DFT results

[r2SCAN] HgCdSTe in R3m, on the lattice of HgZnSTe: average nearest-neighbor distance ⟨d_NN⟩ = 2.539 Å, ⟨d⟩ from the Cd site to its 4 NNs = 2.608 Å
[HSE06] zincblende MnTe, in the MgTe lattice: average nearest-neighbor distance ⟨d_NN⟩ = 2.799 Å, ⟨d⟩ from the Mn site to its 4 NNs = 2.799 Å
[r2SCAN] Al4PAsSb2 in Amm2, on the lattice of Ga4PAsSb2: average nearest-neighbor distance ⟨d_NN⟩ = 2.482 Å, ⟨d⟩ from the Al site to its 4 NNs = 2.535 Å
[r2SCAN] tetragonal Sc3Cu2Al in No. 123, in the Ti3Cu2Al lattice: average nearest-neighbor distance ⟨d_NN⟩ = 2.685 Å, ⟨d⟩ from the Sc site to its 12 NNs = 2.754 Å
[r2SCAN] tetragonal Li5PS in No. 123, ε = +1.6% along [001], all other strain components zero: average nearest-neighbor distance ⟨d_NN⟩ = 2.509 Å, shortest P–neighbor distance in the first coordination shell = 2.613 Å, largest P–ligand distance in the first coordination shell = 2.874 Å
[r2SCAN] tetragonal WPtAg in No. 129, (001) biaxial strain, ε_∥ = +2.4%, ε_⊥ = 0: average nearest-neighbor distance ⟨d_NN⟩ = 2.767 Å, shortest Pt–neighbor distance in the first coordination shell = 2.723 Å, largest Pt–ligand distance in the first coordination shell = 2.970 Å
[r2SCAN] AsNO in P-4, on the lattice of PNO (remark: doubtful: two programs disagree under PBEsol): average nearest-neighbor distance ⟨d_NN⟩ = 1.711 Å
[r2SCAN] Rb2Na2SeTe in P4mm, on the lattice of K2Na2SeTe: average nearest-neighbor distance ⟨d_NN⟩ = 3.133 Å, average distance from the Rb site to its first coordination shell = 3.755 Å